Task: estimate the HSE06 result for P at the O position in cubic indium sesquioxide (charge +5, P relaxed off the site, like an interstitial beside a vacancy) (remark: rough, as an atom is too loosely held to be harmonic).
Answer: P–O bond-stretching force constant (closest O atom among the neighbours of P and of its original site) 31.1 eV/Å², k_stretch(P–O) for the 2nd–3rd nearest O neighbouring P or its starting site 27.8 eV/Å², P–In bond-stretching force constant (closest In atom among the neighbours of P and of its original site) 9.2 eV/Å², P–In stretching force constant for the 2nd nearest In atom among the neighbors of P and of its initial site 3.7 eV/Å², P–In bond-stretching force constant (3rd closest In atom among the neighbours of P and of its original site) 3.7 eV/Å² and P–In stretching force constant for the 4th nearest In among the neighbors of P and of its initial site 0.7 eV/Å²